Simulation summary

thermal ALD of NiAl on Al-terminated NiAl(100) from Ni(EtCp)2, then Al(N(CH3)2)3, then H2 (doses: 10 Pa for 2 s then 100 Pa for 10 s then 100 Pa for 10 s, with 5 s purges) was studied in a mean-field microkinetic model on r2SCAN+rVV10//rev-vdW-DF2 (worse than guessing on published processes) (remark: this model missed its lab check; the model has no sink for the precursor's carbon, so any that stays limits growth; the cycles deposit an excess of the co-reactant's metal, off the film's composition, with solid C favoured; the co-reactant alone keeps depositing its own metal; not yet steady), where its net growth per cycle of aluminum at a deposition temperature of 400 °C equals 70 atoms/nm² and its net growth per cycle of nickel at a deposition temperature of 400 °C equals 0.15 atoms/nm².